Calculated properties

## wurtzite AlN (P63mc), Mg on Al's site next to Zn on Al's site, charge 0, spin 1, about Cs symmetry, nucleus: Al with 4 N at 1.84 to 1.92 Å, 3.84 Å from the atom with the most spin, mean of 2 alike
DD-PBE0 on HSE06 geometries results
²⁷Al nuclear quadrupole coupling constant (NQCC): 5.66 MHz
∫(ρ↑ − ρ↓) dV over the atom's Voronoi cell: -0.002 electrons